Computed values

1. baddeleyite-type hafnia, W–La defect pair (WHf–LaHf), charge -1, spin 1, about C1 symmetry, nucleus: W with 7 O at 1.97 to 2.21 Å, part of the defect and with the most spin: PBEsol on HSE06 geometries site spin magnetisation (Voronoi-cell integration) 1.341 electrons